First-principles data

| compound | symmetry | case | functional | remark | result |
|---|---|---|---|---|---|
| cubic Pt7Li | Fm-3m, no. 225 | at the r2SCAN equilibrium geometry | r2SCAN + spin-orbit coupling | - | ballistic conductance per area (across the (001) plane) 1.18 ×10¹⁵ S/m²; ballistic conductance per area (across the (110) plane) 1.20 ×10¹⁵ S/m²; ballistic conductance per area (across the (111) plane) 1.15 ×10¹⁵ S/m² |
| cubic La4As3 | I-43d, no. 220 | at the r2SCAN equilibrium geometry | r²SCAN | without dispersion, so weakly bound layers or chains may lie too far apart | ballistic conductance per area (across the (001) plane) 0.331 ×10¹⁵ S/m²; ballistic conductance per area (across the (110) plane) 0.323 ×10¹⁵ S/m²; ballistic conductance per area (across the (111) plane) 0.325 ×10¹⁵ S/m² |
| orthorhombic NiAs2 | Pbca, no. 61 | r2SCAN-optimized geometry with lattice parameters a < b < c | HSE06 | - | ballistic conductance per area (across the (111) plane) 0.106 ×10¹⁵ S/m² |
| orthorhombic BaSi | Cmcm, no. 63 | r2SCAN-optimized geometry with lattice parameters c < a < b | r²SCAN | - | ballistic conductance per area (across the (001) plane) 0.146 ×10¹⁵ S/m²; ballistic conductance per area (across the (100) plane) 0.0777 ×10¹⁵ S/m²; ballistic conductance per area (across the (010) plane) 0.0566 ×10¹⁵ S/m²; ballistic conductance per area (across the (110) plane) 0.0799 ×10¹⁵ S/m²; ballistic conductance per area (across the (101) plane) 0.126 ×10¹⁵ S/m²; ballistic conductance per area (across the (011) plane) 0.141 ×10¹⁵ S/m² |
| Pd5HgSe | P4/mmm | r2SCAN structure | r²SCAN | - | ballistic conductance per area (across the (001) plane) 0.267 ×10¹⁵ S/m²; ballistic conductance per area (across the (100) plane) 0.275 ×10¹⁵ S/m²; ballistic conductance per area (across the (110) plane) 0.285 ×10¹⁵ S/m²; ballistic conductance per area (across the (101) plane) 0.287 ×10¹⁵ S/m²; ballistic conductance per area (across the (111) plane) 0.285 ×10¹⁵ S/m² |
| tetragonal Sn3NiBa | I4mm, no. 107 | at the r2SCAN equilibrium geometry | HSE06 | - | ballistic conductance per area (across the (001) plane) 0.291 ×10¹⁵ S/m²; ballistic conductance per area (across the (100) plane) 0.409 ×10¹⁵ S/m²; ballistic conductance per area (across the (110) plane) 0.403 ×10¹⁵ S/m²; ballistic conductance per area (across the (101) plane) 0.404 ×10¹⁵ S/m²; ballistic conductance per area (across the (111) plane) 0.402 ×10¹⁵ S/m² |
| orthorhombic Al4NiLu | Cmcm, no. 63 | structure optimized with r2SCAN, axes chosen so that b > c > a | HSE06 | - | ballistic conductance per area (across the (111) plane) 0.539 ×10¹⁵ S/m² |
| cubic CdSr | Pm-3m, no. 221 | at the r2SCAN equilibrium geometry | HSE06 | - | ballistic conductance per area (across the (001) plane) 0.486 ×10¹⁵ S/m²; ballistic conductance per area (across the (110) plane) 0.554 ×10¹⁵ S/m²; ballistic conductance per area (across the (111) plane) 0.595 ×10¹⁵ S/m² |